Calculated properties

Pd₂CuAu (space group #123), 197Au nuclear gamma resonance (NGR) spectrum by DFT-r2SCAN → quadrupole splitting ΔE_Q of Au 0.04 mm/s, EFG V_zz (Au) 0.40 ×10²¹ V/m², η_Q(Au) 0.00
MgCN2 (space group P63/mmc), at 300 K by DFT-r2SCAN → κ_lat 27 W m⁻¹ K⁻¹, lattice thermal conductivity without isotope scattering 28 W m⁻¹ K⁻¹, lattice thermal conductivity at a grain size of 100 nm 20 W m⁻¹ K⁻¹, lattice contribution to the thermal diffusivity 11 mm²/s, mode-heat-capacity-weighted average anharmonic linewidth as a percentage of frequency 1.1
Ba2ScO3F (space group I4mm), S on F's site, in the growth that favours it most by r²SCAN with HSE06 band edges → ΔH_f (E_F = E_VBM + E_g/2) 1.08 eV
Cu2HgSiSe3S (space group Cm) by GW (G0W0@r²SCAN) → calculated electronic band gap 0.9 eV
SrMnF6 (space group P-31c) by r²SCAN with spin–orbit coupling → orbital moment of Mn for c-axis magnetisation -0.017 μB, m_orb(Mn) for M ∥ [1 1̄ 0] -0.017 μB
BaLa₂O₄ (space group #62), La on the Ba site (LaBa), in the growth that favours it most by r²SCAN with HSE06 band edges (remark: further charges may be stable) → ΔH_f (E_F = E_VBM + E_g/2) -0.87 eV
La₂CoAgC (space group #123) by r²SCAN with spin–orbit coupling → MAE per unit volume 0.065 MJ/m³, E_MAE 0.043 meV per magnetic atom
Mn₂Ni₅Al (space group #69) by r²SCAN with spin–orbit coupling → orbital moment of Mn for c-axis magnetisation 0.013 μB, orbital moment of Al for c-axis magnetisation 0.002 μB, Mn orbital moment for magnetization along the b axis 0.014 μB, Al orbital moment for magnetization along the b axis 0.001 μB